Simulation summary

Formula; Space group; Functional; Bulk elastic modulus [GPa]
NiPt₃; R3̄m; DFT (r2SCAN); 244